isolated slab with 6 metal-atom layers built from bulk P42/nmc HfO2 in the (101) orientation, indexed to lattice parameters 3.6, 3.6 and 5.2 Å, clean slab, each 45 Å² surface cell containing 1 O vacancy and 1 Be on outermost-layer Hf sites | r2SCAN+rVV10 (remark: not checked against measurements; the doped film is only metastable) | mean effective coordination number of Be: 3.0 | mean bond length of Be: 1.569 Å | mean Bader charge of Be: 1.73 e | shortest distance from Be to O vacancy: 3.34 Å | mean change in the bond vectors far from the dopants: 0.01 Å